Computed values

At the RPBE//r²SCAN+rVV10 level, a rearranged form of fluorinated hexagonal La2O3(0001), with F, after adsorbing 3.3 HF per nm² (simulation cell with a 1.20 nm² cross-section parallel to the surface) (remark: a rebuilt layer, which a real surface needn't reach) shows a shift of the vacuum level from the unmodified surface, relative to the potential deep in the slab of -0.18 eV.

At the r²SCAN level, an In atom (neighbours O at 2.06, 2.22, 2.31 and 2.41 Å; H at 1.88 Å; nearest metal Ga at 3.28 Å; 1.77 Å from the defect) at an O vacancy with one H 2.9 Å away (charge 0; as H on metal; the missing O was bonded to 3 In and 1 Ga; the metals nearest to the vacant site are In at 1.8 Å, In at 2.2 Å, Ga at 2.2 Å, In at 3.4 Å and In at 3.6 Å) in amorphous InGaZnO4 (remark: a learned potential made the glass; it may ionize in a larger cell; this form is never the stable one in HSE06) shows a site-projected s spin magnetisation (PAW sphere) of 0.046 electrons, a spin-up minus spin-down p occupancy of the atom's PAW sphere of 0.045 electrons and a spin-up minus spin-down d occupation in the atom's PAW sphere of 0.008 electrons.

At the HSE06-D3(BJ)//r²SCAN+rVV10 level, a neutral Sb atom on Si's site in clean 2×1 Si(001) with all top-layer sites occupied by germanium (cell cross-section 2.36 nm² parallel to the surface) (remark: r2SCAN+rVV10 missed its lab check; its electronic state is in doubt; may include the trapping of the dopant's carrier; the reference's carrier lies at the surface, so it depends on that one's depth) shows an energy change on moving the atom from the ninth to the second layer of -0.73 eV.

At the r²SCAN with a full core hole level, a hydroxyl's O at interstitial H (charge +1) in amorphous InGaZnO_x (In/Ga/Zn molar ratio 1/1/2) (remark: such values missed their lab check; a learned potential made the glass; some sites include a lasting rearrangement of the glass) shows an onset energy E_onset of the O K absorption edge at 0.25 Mb (average of 34 site values, 1 eV broadening, calibrated against the measured ZnO peak) of 533.48 eV, a photon energy at which the O K-edge absorption cross-section rises to 0.25 Mb (lowest of 34 sites, 1 eV broadening, calibrated on the experimental ZnO peak) of 532.66 eV, a 34-site maximum of the O K-shell photoabsorption threshold Eth (0.25 Mb crossing, 1 eV smearing, calibrated to the experimental ZnO peak position) of 534.38 eV, an O K-edge onset std. dev. (1σ, 34 sites) of 0.43 eV, a photon energy at which the O K-edge cross-section first reaches 0.25 Mb, averaged over the 4 sites bonded to 1 Ga and 1 Zn (1 eV broadening, calibrated to the measured ZnO peak) of 533.82 eV and a photon energy at which the O K-edge cross-section first reaches 0.25 Mb, averaged over the 7 sites bonded to 2 In and 1 Zn (1 eV broadening, calibrated to the measured ZnO peak) of 533.24 eV.

At the PBEsol on HSE06 geometries level, the point defect Hf_Y in cubic yttrium sesquioxide (Ia-3, cubic) (charge 0, spin 1/2, on the Y site with 6 O at a mean 2.28 Å, about C1 symmetry, nucleus: O with 4 Y at 2.22 to 2.29 Å, 2.24 Å from the atom with the most spin) shows an isotropic hyperfine parameter a for ¹⁷O of -13.3 MHz, an electron–nuclear dipolar coupling constant T for ¹⁷O (A∥ = A_iso + 2T) of -2.92 MHz, a quadrupolar coupling constant χ of oxygen-17 of -0.85 MHz and a N↑ − N↓ in the atom's Voronoi cell of 0.059 electrons.

At the LAK on r²SCAN geometries level, an O atom (bonded to 3 Ga; 2.65 Å from the defect) at an O vacancy (charge +2; the missing O was bonded to 4 Ga; nearest metals Ga at 2.1 Å, Ga at 2.1 Å, Ga at 2.3 Å, Ga at 2.4 Å and Ga at 3.1 Å) in amorphous Ga2O3 (remark: such values missed their lab check; a learned potential made the glass) shows a ¹⁷O quadrupole coupling constant (C_Q) of 5.73 MHz.

At the HSE06 on r²SCAN geometries level, an O atom (bonded to 1 In and 2 Ga; 3.60 Å from the defect) at interstitial H (charge -1; as a hydroxyl; nearest metals Ga at 2.3 Å, Ga at 2.5 Å, In at 2.5 Å, Ga at 2.9 Å and In at 3.0 Å) in amorphous In-Ga oxide (In:Ga = 1:2) (remark: such values missed their lab check; a learned potential made the glass; metals trap two of the electrons, and in HSE06 such forms are almost never as stable as charge +1; includes a lasting rearrangement of the glass) shows a ¹⁷O quadrupole coupling constant (C_Q) of 5.45 MHz.

At the DD-RSH-CAM level, a Br-on-As substitution in cubic boron arsenide shows a (2+/+) defect level above the top of the valence band of 0.62 eV and a (2+/+) defect level below the bottom of the conduction band of 1.18 eV.

According to rev-vdW-DF2, a bilayer of PtSSe (Se-Pt-S from the bottom) on H-MoTe2 in AbA BcA stacking (stacking listed bottom to top, anions in uppercase, layers strained to a common in-plane lattice constant) (remark: not checked against measurements; sensitive to the choice of valence shells) has a perpendicular distance between facing atomic planes of neighbouring layers of 3.182 Å.

According to rev-vdW-DF2, an ordered monolayer of the thiol C10H5F17S (R-SH → RS* + ½ H2, R = 1H,1H,2H,2H-perfluorodecyl) on bare Nb(110) (2.61 molecules per nm², 1 per cell) (remark: this kind of calculation missed its lab check; such changes were mostly too negative) has a ΔWF upon coating of -0.93 eV.

At the RPBE//rev-vdW-DF2 level, H loss from adsorbed (CH3)2NNH2 to give CH3N(CH2)NH2* and H* on Ru(0001) after preadsorption of 1.9 C5H5 per nm² (1.59 nm² of surface per periodic cell) (remark: the clean surface's cell may differ in width) shows a change in transition-state energy from the clean surface, with both energies relative to the gas of 0.80 eV.

According to r²SCAN, a Zn atom (bonded to 4 O; 2.96 Å from the defect) at interstitial H (charge +1; as a hydroxyl; nearest metals Zn at 2.3 Å, Zn at 2.3 Å, Zn at 2.6 Å, Zn at 2.9 Å and In at 3.0 Å) in amorphous oxide of In and Zn in the atomic ratio 1:1 (remark: such values missed their lab check; a learned potential made the glass) has a ⁶⁷Zn quadrupole coupling constant (C_Q) of 22.1 MHz and a ηQ of 0.41.

According to rev-vdW-DF2 with HSE06 band edges, the point defect Pt_i in tetraboron carbide (B4C) (Cm, monoclinic) (μi = μi(pure element) for every species) (remark: a lower state may be missing; not checked against measurements) has a midgap formation energy of 6.48 eV and a most stable charge state with the Fermi level at midgap of 0.00 e.

At the r²SCAN+rVV10 level, a gain peak (mostly the C-H stretch of CH3 bonded to N) in the infrared difference spectrum (after less before, reacting groups only, field normal to the surface, 20 cm-1 line width) of the step SiMe3(NMe2) → SiMe3* + NMe2* on clean germanium (100) surface with p(2×2) dimer buckling (cell covering 1.3 square nanometres) (remark: the product may have lower forms) shows a harmonic normal-mode frequency of 2994 cm⁻¹.

At the PBEsol + Landauer transport level, Si at the Σ5 (001) twist grain boundary in fcc Al (substituting for Al, 2.51 solute atoms per nm²) (remark: the same calculation in r2SCAN missed its lab check on pure metals' clean boundaries; the solute changed the boundary's structure; may not be converged) shows a ΔRA relative to the clean boundary of 0.012 fΩ m², an ASR (area-specific resistance) of 0.234 fΩ m², an average reflection probability R of 26.5 % and a G/A (Landauer) of 1.133 ×10¹⁵ S/m².

At the r²SCAN+rVV10//rev-vdW-DF2 level, the reaction RuCl2(CO)3* + H* → RuCl(CO)3* + HCl* on Al-terminated RuAl(100) precovered with 13.0 H per nm² (1.07 nm² cell) (remark: the same calculation in rev-vdW-DF2 missed its lab check on clean surfaces' barriers; the layer rearranges into a higher form than its reference, and a lower one may exist; it may split as it lands; only an estimate, as no saddle converged) shows an Ea relative to separately adsorbed reactants of 2.64 eV.

At the r²SCAN+rVV10 level, ZrCl4 adsorbed on bare ZrN(100) (coverage 0.73 per nm², intact) (remark: this method missed its lab check) shows an E_slab+ads − E_slab − E_ads,free of -5.30 eV.

At the harmonic transition-state theory on optB88-vdW//rev-vdW-DF2 level, the surface reaction of adsorbed ZrCl2 with adsorbed H, giving adsorbed ZrCl and HCl, on the Al-terminated (110) face of D0₂₃-type ZrAl3 (remark: the same calculation in rev-vdW-DF2 missed its lab check on barriers) shows a log10 of the site-normalized backward rate constant in s⁻¹ at unit coverages, 300 °C of 12.0.

According to r²SCAN, an In atom (bonded to 6 O; 3.72 Å from the defect) at an O vacancy with one H 3.7 Å away (charge -1; as H on metal; the missing O was bonded to 1 In and 2 Zn; the metals nearest to the vacant site are Zn at 1.7 Å, In at 1.8 Å, Zn at 1.8 Å, Zn at 3.0 Å and In at 3.4 Å) in amorphous oxide of In and Zn in the atomic ratio 2:1 (remark: not checked against measurements; a learned potential made the glass; it may ionize in a larger cell; metals trap two of the electrons, and in HSE06 such forms are almost never as stable as charge +1; without the cell's charged background, about 0.2 eV higher per unit of positive charge; with the core hole its sign may differ) has an In 1s BE shift (initial state only) vs. mean In BE of the defect-free film of -0.40 eV and an initial-state chemical shift of the In 1s XPS binding energy from the same atom's defect-free value of 0.00 eV.

At the r²SCAN level, the point defect Mg_Ru in Al3Ru2 (I4/mmm, tetragonal) (chemical potentials bounded by the elemental phases or spontaneous vacancy formation, competing compounds not considered) (remark: not checked against measurements) shows a heat of solution of bulk magnesium at the Ru-rich limit of 2.06 eV and a heat of solution of bulk magnesium at the Al-rich limit of 0.14 eV.

At the HSE level, a Hf atom (bonded to 8 O at 1.99 to 2.40 Å; 3.2 Å from the defect's centre; 2.9 Å into the amorphous HfO2 from the interface) at an O vacancy with added N (charge +4; spin moment 1 μB; 0.3 Å into the amorphous HfO2 from the interface) in a stack of a-HfO2 on a-InGa3Zn2O8 (remark: one small model of the interface; includes a wider rearrangement of the stack; atoms move off their sites) shows an IAO partial charge on Hf in the ground state of 1.56 e.

According to r²SCAN, fcc Cu Σ11 (332)[1-10] symmetric tilt grain boundary containing F solute (solute at the Cu site with the most free volume, 1 atom per 1.20 nm²) (remark: this method missed its lab check) has a segregation energy relative to a substitutional site in bulk Cu (negative = favorable segregation) of -0.52 eV.

According to HSE06 on r²SCAN geometries, an In atom (bonded to 6 O; 2.86 Å from the defect) at interstitial H (charge -1; as H on metal; nearest metals In at 1.8 Å, Zn at 1.9 Å, Zn at 2.1 Å, In at 2.9 Å and In at 2.9 Å) in amorphous oxide of In and Zn in the atomic ratio 1:2 (remark: such values missed their lab check, which had only other elements; a learned potential made the glass; usually not the lowest form at this charge) has an indium-115 quadrupolar coupling C_Q of -148 MHz.

According to HSE06 + one-dimensional multiphonon theory, the v_N-v_Al complex in 2H-aluminium nitride (spin-polarized, total moment 1 μB at charge state -1 and 0 μB at charge state -2) (remark: the carrier changes its orbital on the way; from an extrapolated curve; other routes probably dominate; such values missed their lab check badly, and real capture can be far faster) has a hole capture cross-section σp at room temperature via direct multiphonon emission, defect charge q = -2 before capture of 1.6e-18 cm², a hole capture cross-section σp at 150 K via direct multiphonon emission, defect charge q = -2 before capture of 9.5e-19 cm², a hole capture cross-section σp at 450 K via direct multiphonon emission, defect charge q = -2 before capture of 4.3e-18 cm², a direct multiphonon hole capture coefficient at room temperature for the defect in charge state -2 of 1.4e-11 cm³/s and a thermal activation energy of σp near 300 K, hole capture by the defect in charge state -2 of 0.05 eV.